- NbP [P-6m2]: r²SCAN niobium phonon band centre 214 cm⁻¹, phosphorus phonon band centre 329 cm⁻¹